formula	symmetry	case	functional	remark	EA [eV]	expt.
WMoSe4	Pmmn	sheet, 2 layers	optB88-vdW	-	3.94	-
MgCdSe2	P3m1	(11-20) surface, 8.6 Å film	PBE+D3	-	4.01	-
rhombohedral bismuth telluride	R-3m	atomically thin sheet, 2 layers	PBEsol+D3(BJ)	-	4.58	Bi2Te3 (R-3m): electron affinity = 5.2 eV
MgCdI3Cl	-	sheet	HSE06@PBE	-	3.65	-
diphosphorus triselenide	P21/c	atomically thin sheet, 3 layers	HSE06	-	3.46	-
Pb3SnO4	Pm	atomically thin sheet, 1 layer	LDA	doubtful	3.01	-
(001) rock-salt cesium chloride surface	-	10.6 Å film	HSE06	-	0.98	-
(110) rock-salt magnesium sulfide surface	Fm-3m	7.3 Å film	HSE06@PBE	-	3.08	-
(11-20) Ga2AlN3 surface	P3m1	9.5 Å film	RPBE	-	3.74	-
scrutinyite (lead dioxide)	-	(100) face, 7.6 Å film	PBE	-	7.09	-
(010) tin monosulfide surface	Pnma	8.0 Å film	HSE06	-	3.80	SnS (Pnma): electron affinity = 3.65 eV (single crystal, 300 K, XPS and IPES)
(0001) α-quartz germania surface	-	11.4 Å film	PBEsol	-	4.79	-
boron nitride	Fmm2	atomically thin sheet, 4 layers	HSE06	-	1.50	BN (cubic, F-43m): electron affinity = -0.3 eV
Bi4Sb2Te9	-	neutral Bi_Sb center in a sheet, 30-atom cell	HSE06	-	4.33	-
In2GaAlSe6	Cm	sheet, 2 layers	LDA	doubtful	4.60	-
cubic diamond (carbon)	-	(111) face, 6.2 Å film, hydrogen-capped	r2SCAN	-	0.57	-